orthorhombic Zn2PtO4 in Cmmm, no. 65 was studied in DFT (PBEsol) (remark: doubtful), where its hole mass (harmonic mean over directions) equals 1.016 m_e.